Compound & Space group & Method & Result \\
\hline
Ti2Mo2Al & R-3m & DFT-r2SCAN & shear modulus 54 GPa; elastic modulus (E) 146 GPa \\
tetragonal Zn$_{6}$O$_{5}$F$_{2}$ & I-4m2, No. 119 & HISS & calculated HISS band gap 3.74 eV; calculated HISS minimum direct gap minus fundamental gap 0.00 eV \\